Formula & Symmetry & Method & Result \\
\hline
CsCl-type FeRh & - & r2SCAN meta-GGA & states at the Fermi level per eV per atom of its element (Fe 3d) 1.31; states at the Fermi level per eV per atom of its element (Rh 4d) 0.27 \\
rhombohedral La1 Mg2 Pd2 Sn2 & R-3m & r2SCAN meta-GGA & states at the Fermi level per eV per atom of its element (La 5d) 0.75; states at the Fermi level per eV per atom of its element (La 4f) 0.10; states at the Fermi level per eV per atom of its element (Pd 4d) 0.25; states at the Fermi level per eV per atom of its element (Sn 5s) 0.021; states at the Fermi level per eV per atom of its element (Sn 5p) 0.61 \\
cubic H3 Ni1 Yb1 & Pm-3m & r2SCAN meta-GGA & states at the Fermi level per eV per atom of its element (Yb 5d) 0.28; states at the Fermi level per eV per atom of its element (Yb 4f) 1.28; states at the Fermi level per eV per atom of its element (Ni 3d) 0.43; states at the Fermi level per eV per atom of its element (H 1s) 0.043 \\
triclinic Ag13 In2 & P-1 & r2SCAN meta-GGA & states at the Fermi level per eV per atom of its element (Ag 4d) 0.042; states at the Fermi level per eV per atom of its element (In 5s) 0.10; states at the Fermi level per eV per atom of its element (In 5p) 0.54 \\
orthorhombic B1 Ge1 Ta3 & Cmcm & r2SCAN meta-GGA & states at the Fermi level per eV per atom of its element (Ta 5d) 0.36; states at the Fermi level per eV per atom of its element (Ge 4s) 0.003; states at the Fermi level per eV per atom of its element (Ge 4p) 0.060; states at the Fermi level per eV per atom of its element (B 2p) 0.076 \\
orthorhombic Co2 Pt2 Zr7 & Imm2 & r2SCAN meta-GGA & states at the Fermi level per eV per atom of its element (Zr 4d) 1.03; states at the Fermi level per eV per atom of its element (Co 3d) 0.60; states at the Fermi level per eV per atom of its element (Pt 5d) 0.24 \\
orthorhombic La1 Pd4 Sb1 & Cmmm & r2SCAN meta-GGA & states at the Fermi level per eV per atom of its element (La 5d) 0.54; states at the Fermi level per eV per atom of its element (La 4f) 0.046; states at the Fermi level per eV per atom of its element (Pd 4d) 0.26; states at the Fermi level per eV per atom of its element (Sb 5s) 0.082; states at the Fermi level per eV per atom of its element (Sb 5p) 0.40 \\
monoclinic Co1 Ga1 Sc4 & C2/c & r2SCAN meta-GGA & states at the Fermi level per eV per atom of its element (Sc 3d) 0.79; states at the Fermi level per eV per atom of its element (Co 3d) 0.31; states at the Fermi level per eV per atom of its element (Ga 4s) 0.019; states at the Fermi level per eV per atom of its element (Ga 4p) 0.43 \\
orthorhombic Mn3 P2 & Pnma & r2SCAN meta-GGA & states at the Fermi level per eV per atom of its element (Mn 3d) 0.43; states at the Fermi level per eV per atom of its element (P 3p) 0.14 \\
hexagonal Cu1 Nb1 Pd1 & P-6m2 & r2SCAN meta-GGA & states at the Fermi level per eV per atom of its element (Nb 4d) 1.42; states at the Fermi level per eV per atom of its element (Pd 4d) 0.38; states at the Fermi level per eV per atom of its element (Cu 3d) 0.12 \\
orthorhombic Ag6 Ca5 Y1 & Cmmm & r2SCAN meta-GGA & states at the Fermi level per eV per atom of its element (Ca 3d) 0.69; states at the Fermi level per eV per atom of its element (Y 4d) 1.64; states at the Fermi level per eV per atom of its element (Ag 4d) 0.040 \\
tetragonal Co4 Ru1 Zr5 & P4/mmm & r2SCAN meta-GGA & states at the Fermi level per eV per atom of its element (Zr 4d) 0.63; states at the Fermi level per eV per atom of its element (Co 3d) 0.20; states at the Fermi level per eV per atom of its element (Ru 4d) 0.28 \\